Simulation summary

Within r2SCAN ΔSCF on r2SCAN+rVV10 geometries, (SH + H)/Ge(100)-(2×1) (one pair per dimer, all SH on one side of the row) (remark: its lab check passed, but had no case like this; a 3p hole stands in for the 3d one) is found to have an EB(Ge 3d5/2) (interior site ~6 Å deep, E_vac = 0, calibrated to one experimental line) of 34.16 eV.